LuFeNO [P4/mmm, #123] by PET-OMat-S (machine-learned potential) (remark: without LO-TO splitting) → highest zone-center phonon 512 cm-1
MgPb2SSe2 [P3m1, #156] by PET-OMat-S (machine-learned potential) (remark: without LO-TO splitting) → highest zone-center phonon 230 cm-1